Crystal & Space group & System & Functional & Remark & Result \\
\hline
ScHfPtPd & F-43m & neutral Sc vacancy, 32-atom cell & PBEsol & - & electronic DOS in a window of about ±0.4 eV centered on the Fermi energy 0.728 states/eV per atom \\
SnSi$_{15}$ & P3m1 & - & TM & - & electronic DOS in a window of about ±0.4 eV centered on the Fermi energy 0.073 states/eV per atom \\
Hf3Ti2VN6 & P3m1 & neutral Ti vacancy (site 2 of 2), 48-atom cell & HSE06 & doubtful: the cells may differ in a second way, such as a distortion that only some of them made, so their differences needn't come from the stated change & electronic DOS in a window of about ±0.4 eV centered on the Fermi energy 0.273 states/eV per atom \\
Co2Pt3Ni4 & C2/m & - & PBEsol & - & electronic DOS in a window of about ±0.4 eV centered on the Fermi energy 1.211 states/eV per atom; near-E$_{F}$ spin polarization -52.39 %; maximum site-projected spin moment 1.867 μB \\
CrIr3 & Pm-3m & - & WC & - & electronic DOS in a window of about ±0.4 eV centered on the Fermi energy 0.777 states/eV per atom; near-E$_{F}$ spin polarization 36.96 %; maximum site-projected spin moment 1.641 μB \\
TaNb$_{2}$CN$_{2}$ & P3m1 & - & r2SCAN-L & - & electronic DOS in a window of about ±0.4 eV centered on the Fermi energy 0.320 states/eV per atom \\
ZrIn$_{2}$Al & I4/mmm & neutral Zr$_{In}$ center, periodic cell with 36 atoms & r2SCAN & - & electronic DOS in a window of about ±0.4 eV centered on the Fermi energy 0.364 states/eV per atom \\
Hf$_{2}$ZrC$_{2}$N & P3m1 & B$_{C}$ center (next to 6 Hf), 5.56% B-doped & MGGAC & - & electronic DOS in a window of about ±0.4 eV centered on the Fermi energy 0.147 states/eV per atom \\